HSE06 predicts that Zr₃Co₂Au (P4/mmm) has a calculated band-gap energy of 0.00 eV.